DFT results

When NaTaWO6 [Pnma] (ion: Na, by: vacancy, directions: 1) is calculated with a learned potential (on structures that it relaxed and DFT didn't), the Na vacancy migration barrier along the lowest-energy path (machine-learning potential) is 0.35 eV.